Simulation summary

When O6 Ru1 Sr2 Zr1 (space group I4/m) is calculated with PBEsol, the spin polarisation near the Fermi level is -94.64 % and the maximum site-projected spin moment is 1.388 Bohr magnetons.
When Cd1 Co2 O3 (space group I-4m2) is calculated with PBE (remark: not the ground state), the spin polarisation near the Fermi level is -83.19 % and the maximum site-projected spin moment is 2.526 Bohr magnetons.
We ran PBEsol on MnPb (space group P213) and found that its spin polarisation near the Fermi level is -47.43 % and its maximum site-projected spin moment is 3.220 Bohr magnetons.
When HfVO4 (space group P21/c) (+0.8% uniaxial strain along [010]) is calculated with PBEsol (remark: doubtful: the average over energy may be far from the value at the Fermi level itself, and can even change the other way), the spin polarisation near the Fermi level is 95.66 %.
We ran PBEsol on a two-dimensional (2D) nanosheet of S2 V1 (-3% uniaxial strain in its plane, at right angles to a shortest lattice vector) and found that its spin polarisation near the Fermi level is -2.07 %, its maximum site-projected spin moment is 0.645 Bohr magnetons, its E_strained − E_unstrained is 7.998 meV per atom and its 2D uniaxial stress σ (positive in tension) is -2.964 N/m.
We ran revPBE on Nb1 O8 Ti3 (space group C2/m) (+2.4% uniaxial strain along [100], other dimensions held) (remark: doubtful: the run may have ended in a false, metastable or unconverged electronic or spin state) and found that its spin polarisation near the Fermi level is 10.60 % and its maximum site-projected spin moment is 0.060 Bohr magnetons.
We ran PBEsol on Co4 Fe3 Mn1 (space group Cm) (+1.6% biaxial strain in the (001) plane) and found that its spin polarisation near the Fermi level is -33.23 %, its maximum site-projected spin moment is 2.667 Bohr magnetons, its E_strained − E_unstrained is 6.056 meV per atom and its half-trace of the in-plane stress tensor (compression negative) is 5.574 GPa.
When Fe2 W1 (space group P6_3/mmc) is calculated with r2SCAN+rVV10 (remark: doubtful: the average over energy may be far from the value at the Fermi level itself, and can even change the other way), the spin polarisation near the Fermi level is -6.74 %.